[transition-state theory on rev-vdW-DF2//r2SCAN+rVV10] otherwise hydrogen-terminated Si(001) 2x1 surface with rebonded SB-type steps, reaction SiH2Cl2(g) → SiHCl2* + H* (dissociative adsorption) at the two atoms of the upper terrace's last dimer (bare Si and bare Si), 4.73 nm² simulation cell (remark: r2SCAN+rVV10 missed its lab check on barriers): log10 of the gas-surface reaction rate in s⁻¹ per free site at a reactant gas pressure of 1 Torr and 400 °C = 1.5, log10 of the gas-surface reaction rate in s⁻¹ per free site at a reactant gas pressure of 1 Torr and 600 °C = 1.5, log10 of the gas-surface reaction rate in s⁻¹ per free site at a reactant gas pressure of 1 Torr and 800 °C = 1.5, log10 of the gas-surface reaction rate in s⁻¹ per free site at a reactant gas pressure of 1 Torr and 1000 °C = 1.5, log10 k (s⁻¹) for barrier crossing from the adsorbed state, 400 °C = 9.9, log10 k (s⁻¹) for barrier crossing from the adsorbed state, 600 °C = 10.2
[transition-state theory on r2SCAN+rVV10] otherwise H-covered Si0.5Ge0.5(001)-2×1, strained to the lattice of Si (−2.0%), reaction SiHCl3(g) → SiHCl2* + Cl* (dissociative adsorption) at the two atoms of one dimer (bare Ge and bare Ge), 2.36 nm² cell (remark: this method missed its lab check on barriers; one random arrangement of the alloy): log10 of the gas-surface reaction rate in s⁻¹ per free site at a reactant gas pressure of 1 Torr and 400 °C = 0.3, log10 of the gas-surface reaction rate in s⁻¹ per free site at a reactant gas pressure of 1 Torr and 600 °C = 0.5, log10 of the gas-surface reaction rate in s⁻¹ per free site at a reactant gas pressure of 1 Torr and 800 °C = 0.7, log10 of the gas-surface reaction rate in s⁻¹ per free site at a reactant gas pressure of 1 Torr and 1000 °C = 0.8, log10 k (s⁻¹) for barrier crossing from the adsorbed state, 400 °C = 8.3, log10 k (s⁻¹) for barrier crossing from the adsorbed state, 600 °C = 9.1
[transition-state theory on ωB97M-V//r2SCAN+rVV10 with a CCSD(T) cluster correction] OH-covered SiO2 (101) surface (α-cristobalite model) with 4.9 (Si-O)3Si-OH groups per nm², etch step (*O)3Si(OH) + HF(g) → (*O)3SiF + H2O(g) (HF replacing OH), in-plane supercell area: 1.63 nm2 (remark: r2SCAN+rVV10 missed its lab check on barriers): log10 of the rate of passing over the activation barrier in s⁻¹ per available site, gas reactant at 1 Torr, 25 °C = -10.8, log10 of the rate of passing over the activation barrier in s⁻¹ per available site, gas reactant at 1 Torr, 250 °C = -5.2, log10 of the rate of passing over the activation barrier in s⁻¹ per available site, gas reactant at 1 Torr, 600 °C = -2.2, log10 k (k in s⁻¹) at 25 °C, starting from the adsorbed state = -9.5, log10 k (k in s⁻¹) at 250 °C, starting from the adsorbed state = 0.0, log10 k (k in s⁻¹) at 600 °C, starting from the adsorbed state = 5.0
[transition-state theory on RPBE//r2SCAN+rVV10] clean silicon (001) surface with a 2×1 reconstruction, reaction PH3(g) → PH2* + H* (dissociative adsorption; PH2 goes to the Si atom and H to the Ga atom) at the two atoms of one dimer (bare Si and bare Ga), 2.36 nm² simulation cell (remark: r2SCAN+rVV10 missed its lab check on barriers): log10 of the gas-surface reaction rate in s⁻¹ per free site at a reactant gas pressure of 1 Torr and 400 °C = -0.9, log10 of the gas-surface reaction rate in s⁻¹ per free site at a reactant gas pressure of 1 Torr and 600 °C = 0.0, log10 of the gas-surface reaction rate in s⁻¹ per free site at a reactant gas pressure of 1 Torr and 800 °C = 0.5, log10 of the gas-surface reaction rate in s⁻¹ per free site at a reactant gas pressure of 1 Torr and 1000 °C = 1.0
[transition-state theory on RPBE//r2SCAN+rVV10] β-Si3N4(0001) with 6.0 NH2 and 6.0 NH per nm², reaction N-W(NtBu)2(NMe2)* + NH3 → N-W(NtBu)2(NH2)* + HNMe2 (co-reactant's ligand exchange; following N-H* + W(NtBu)2(NMe2)2 → N-W(NtBu)2(NMe2)* + HNMe2; the grafted W is bonded to one NH of the surface), 1.50 nm² cell (remark: r2SCAN+rVV10 missed its lab check on barriers): log10 of the gas-surface reaction rate in s⁻¹ per free site at a reactant gas pressure of 1 Torr and 100 °C = -16.8, log10 of the gas-surface reaction rate in s⁻¹ per free site at a reactant gas pressure of 1 Torr and 200 °C = -13.0, log10 of the gas-surface reaction rate in s⁻¹ per free site at a reactant gas pressure of 1 Torr and 300 °C = -10.6, log10 of the gas-surface reaction rate in s⁻¹ per free site at a reactant gas pressure of 1 Torr and 400 °C = -8.8
[transition-state theory on HSE06-D3(BJ)//r2SCAN+rVV10 with a ωB97M-V cluster correction] H-Ge(110) surface with each top Ge atom singly terminated, etch step (*Ge)(*GeH)2GeH + H2O(g) → (*Ge)(*GeH)GeH(OH) + *GeH2 (H2O breaking the Ge-Ge chain bond), lateral cell size: 1.36 nm² (remark: r2SCAN+rVV10 missed its lab check on barriers): log₁₀[r(1 Torr, 25 °C)/s⁻¹] for reaction from the gas phase (r per free site) = -27.9, log₁₀[r(1 Torr, 250 °C)/s⁻¹] for reaction from the gas phase (r per free site) = -14.9, log₁₀[r(1 Torr, 600 °C)/s⁻¹] for reaction from the gas phase (r per free site) = -7.8, log₁₀ of the surface reaction rate constant k (s⁻¹) from the adsorbed state at 25 °C = -21.4
[transition-state theory on RPBE//r2SCAN+rVV10] fluorinated m-HfO2(-111), F areal density 18.3 × 10¹⁴ cm⁻², ligand transfer F* + BCl3 → Cl* + BFCl2, which hands Cl to a top Hf atom (originally bonded to 5 F and 3 O; already with 1 Cl in place of as many F), in-plane supercell area: 1.31 nm2 (remark: r2SCAN+rVV10 missed its lab check on barriers; a lower path may exist; a surface atom is also pulled from its site; the starting surface has a lower form; the surface is metastable, as it has a lower form): log10 of the rate of passing over the activation barrier in s⁻¹ per available site, gas reactant at 1 Torr, 150 °C = -9.0, log10 of the rate of passing over the activation barrier in s⁻¹ per available site, gas reactant at 1 Torr, 250 °C = -7.0, log10 of the rate of passing over the activation barrier in s⁻¹ per available site, gas reactant at 1 Torr, 350 °C = -5.7
[transition-state theory on HSE06-D3(BJ)//r2SCAN+rVV10] H-passivated AlN(0001), reaction CH3(g) + H* → CH4(g) (abstraction by a radical) at a surface Al atom, θ_H = 0.75 ML, cell area 1.00 nm² (remark: r2SCAN+rVV10 missed its lab check on barriers): log10 of the gas-surface reaction rate in s⁻¹ per free site at a reactant gas pressure of 1 Torr and 1600 °C = 4.7, log10 k (s⁻¹) for barrier crossing from the adsorbed state, 1100 °C = 11.0, log10 k (s⁻¹) for barrier crossing from the adsorbed state, 1350 °C = 11.2, log10 k (s⁻¹) for barrier crossing from the adsorbed state, 1600 °C = 11.4
[transition-state theory on HSE06-D3(BJ)//r2SCAN+rVV10] monolayer MoS2, with one top S in 16 missing, etch step HCl(g) → Cl (on 1 Mo) + H (on 2 Mo) (HCl splitting its H-Cl bond, starting over Mo and S), in-plane supercell area: 1.40 nm2 (remark: not checked against measurements): log10 of the rate of passing over the activation barrier in s⁻¹ per available site, gas reactant at 1 Torr, 25 °C = -3.4, log10 of the rate of passing over the activation barrier in s⁻¹ per available site, gas reactant at 1 Torr, 250 °C = -0.7, log10 of the rate of passing over the activation barrier in s⁻¹ per available site, gas reactant at 1 Torr, 600 °C = 0.9, log10 k (k in s⁻¹) at 25 °C, starting from the adsorbed state = 0.3, log10 k (k in s⁻¹) at 250 °C, starting from the adsorbed state = 5.2, log10 k (k in s⁻¹) at 600 °C, starting from the adsorbed state = 7.8
[transition-state theory on HSE06-D3(BJ)//r2SCAN+rVV10] clean Ge0.875Sn0.125(001)-(2×1) strained to Ge (−1.9%), reaction SiH4(g) → SiH3* + H* (dissociative adsorption) at the two atoms of one dimer (bare Ge and bare Ge), 2.56 nm² simulation cell (remark: r2SCAN+rVV10 missed its lab check on barriers; one random arrangement of the alloy): log10 of the gas-surface reaction rate in s⁻¹ per free site at a reactant gas pressure of 1 Torr and 300 °C = 0.9, log10 of the gas-surface reaction rate in s⁻¹ per free site at a reactant gas pressure of 1 Torr and 400 °C = 1.2, log10 of the gas-surface reaction rate in s⁻¹ per free site at a reactant gas pressure of 1 Torr and 500 °C = 1.5, log10 k (s⁻¹) for barrier crossing from the adsorbed state, 300 °C = 6.5, log10 k (s⁻¹) for barrier crossing from the adsorbed state, 400 °C = 7.3, log10 k (s⁻¹) for barrier crossing from the adsorbed state, 500 °C = 7.9